{"formula": "Mo3TaW2", "sg": "Cmm2", "xc": "DFT-PBEsol", "bulk modulus [GPa]": 281}
{"formula": "SnSbAsO6", "sg": "P312", "xc": "SOGGA", "bulk modulus [GPa]": 114}